Computed values

BeCu2TiTe4 (I-4, No. 82) by DFT (r2SCAN) => heat of formation -0.36 eV per atom
ordered Mg0.5Cd0.5B2 (Fmmm, No. 69) by r²SCAN-L (remark: doubtful: it includes the strain energy of another functional's geometry) => heat of formation 0.17 eV per atom
TiCo2RuSi5 (P3m1, No. 156) by PET-OMat-S (machine-learned potential) (remark: doubtful: it relaxed to a cell whose proportions differ from the given one's by over 8%) => heat of formation -0.43 eV per atom
Co7Ge (Fm-3m, No. 225) by DFT (r2SCAN) => heat of formation 0.00 eV per atom
WSeBr2I2 (P1, No. 1) by MS-B86bl (remark: doubtful: it includes the strain energy of another functional's geometry) => heat of formation -0.14 eV per atom
Ta3Ru3AgAl (Pmm2, No. 25) by hybrid DFT (HSE06) => heat of formation -0.10 eV per atom
SrCuIn3 (I4mm, No. 107) by SevenNet-0 (machine-learned potential) => heat of formation -0.29 eV per atom
ordered LiMg0.5Zn0.5N (R3m, No. 160) by DFT (r2SCAN) => heat of formation -0.64 eV per atom
PbHg4Se2Te3 (C2/m) by DFT (PBEsol) => heat of formation -0.14 eV per atom
Re2MoSe2Te4 (P3m1) by r²SCAN+rVV10 (remark: doubtful: it includes the strain energy of another functional's geometry) => heat of formation -0.05 eV per atom
Cu2CdSnS3Se (Cc, No. 9) by DFT (r2SCAN) => heat of formation -0.43 eV per atom
Ag2GeTe3 (Cmc21) by DFT (PBEsol) => heat of formation -0.01 eV per atom
RhNiAl2 (Pmma, No. 51) by r²SCAN-L (remark: doubtful: it includes the strain energy of another functional's geometry) => heat of formation -0.84 eV per atom
LiCa4TaNb2O12 (I4/mmm, No. 139) by MS1 (remark: doubtful: it includes the strain energy of another functional's geometry) => heat of formation -2.87 eV per atom
ZrTiIr (Imma, No. 74) by DFT (PBEsol) => heat of formation -0.78 eV per atom
RuCu4Au4 (I4/mmm, No. 139) by DFT (r2SCAN) => heat of formation 0.13 eV per atom
ZnSnSb2 (I-42d) by DFT-LDA (remark: doubtful: it includes the strain energy of another functional's geometry) => heat of formation -0.02 eV per atom
ordered TaZrS3Te0.5Se0.5 (Cm, No. 8) by DFT (PBEsol) => heat of formation -1.20 eV per atom
Al3Te4 (C2/m, No. 12) by DFT-LDA => heat of formation -0.36 eV per atom
BaSnCuSe3 (P21/m) by hybrid DFT (HSE06) (remark: doubtful: it includes the strain energy of another functional's geometry) => heat of formation -0.96 eV per atom
Mn3Sn (Fm-3m) by SevenNet-0 (machine-learned potential) (remark: not the ground state) => heat of formation 0.21 eV per atom
CaMgAg2Au3 (C2, No. 5) by N12 => heat of formation -0.35 eV per atom
Ru4PdGa5 (P4/mmm, No. 123) by DFT (r2SCAN) => heat of formation -0.41 eV per atom
ScAl2 (P6/mmm, No. 191) by MACE-MPA-0 (machine-learned potential) => heat of formation -0.46 eV per atom; vs experiment: ScAl2 (Fd-3m): formation enthalpy = -141.6 kJ/mol (reaction calorimetry)
Rh3Ni2 (R-3m, No. 166) by SevenNet-l3i5 (machine-learned potential) => heat of formation 0.04 eV per atom
Cr2Se2ClI (Pmm2) by r²SCAN+rVV10 => heat of formation -0.99 eV per atom
Mg6CuGa2 (P-62m, No. 189) by DFT-LDA (remark: doubtful: it includes the strain energy of another functional's geometry) => heat of formation -0.12 eV per atom
ordered In0.75Ga0.25Te0.75Se0.25 (Cm, No. 8) by DFT (PBEsol) => heat of formation -0.30 eV per atom
C3H6Te (P21/c, No. 14) by r²SCAN+D3(BJ) => heat of formation 0.03 eV per atom
IrCo2NiGa4 (R-3m, No. 166) by MACE-MPA-0 (machine-learned potential) => heat of formation -0.33 eV per atom
ordered Zr3Ga0.5Al0.5 (P-6m2, No. 187) by MACE-MPA-0 (machine-learned potential) => heat of formation -0.30 eV per atom
Ta2Pd3Pt3 (Pmmm) by hybrid DFT (HSE06) => heat of formation -0.78 eV per atom